Calculated properties

CuNi (Cmmm, orthorhombic); DFT (PBEsol); E_form 0.1 eV/atom
PdPtSi (P63/mmc, hexagonal); DFT (PBE); E_form -0.4 eV/atom
antiperovskite CInLa3; DFT (PBEsol) (remark: doubtful: it includes the strain energy of another functional's geometry); E_form -0.3 eV/atom
Cl2HNaZn (Pmmm, orthorhombic); DFT (LDA); E_form -1.2 eV/atom
Cr3MnTe4 (P2/m, monoclinic); PET-OMat-S (machine-learned potential); E_form -0.1 eV/atom
CGe2Sn9 (P3m1, trigonal); PET-MAD-S 1.6 (machine-learned potential); E_form 0.3 eV/atom
NbCr (R-3m); DFT (PBE); E_form 0.4 eV/atom
AlBGaN3 (Amm2, orthorhombic); DFT (PBEsol) (remark: doubtful: it includes the strain energy of another functional's geometry); E_form -0.5 eV/atom
W2MoO9 (Cmmm); DFT (PBE); E_form -2.0 eV/atom
Mn3InC (Pm-3m), spins ferromagnetic; DFT (r2SCAN) (remark: doubtful: it includes the strain energy of another functional's geometry); E_form 0.0 eV/atom
cubic GeTe (Fm-3m); rev-vdW-DF2; E_form -0.1 eV/atom; vs experiment: GeTe (R3m): formation enthalpy -7.8 kcal/mol (298 K)
InGaNSb (P3m1); DFT (LDA); E_form -0.1 eV/atom
NaLiBa2P2 (P-62m); PBE+D3(BJ); E_form -1.0 eV/atom
Al2InO6Sc (R3, rhombohedral); DFT (PBE); E_form -2.7 eV/atom
Ga3O6Sc (Cm, monoclinic); DFT (PBEsol); E_form -2.3 eV/atom
CdMnSSe (Cm, monoclinic); DFT (PBEsol); E_form -0.5 eV/atom
Ba2O6SnTi (Fm-3m, cubic); DFT (PBE) (remark: doubtful: it includes the strain energy of another functional's geometry); E_form -2.6 eV/atom
FeNi (C2/c, monoclinic); DFT (PBEsol); E_form 0.0 eV/atom
Co7Mo3W3 (R3m, rhombohedral); DFT (PBEsol) (remark: doubtful: it includes the strain energy of another functional's geometry); E_form -0.1 eV/atom
HfNb2O8Ti (Cmm2, orthorhombic); DFT (PBEsol); E_form -3.0 eV/atom
B4Fe3Ni (Imm2, orthorhombic); MACE-MPA-0 (machine-learned potential); E_form -0.3 eV/atom
BiSb5Tl6 (P-4m2, tetragonal); optB88-vdW; E_form 0.2 eV/atom
wurtzite CdS (P63mc, hexagonal); DFT (PBEsol); E_form -0.6 eV/atom; vs experiment: formation enthalpy -161.9 kJ/mol (single crystal, 298 K)
Ru2Nb3C2N3 (Amm2); DFT (PBE); E_form -0.3 eV/atom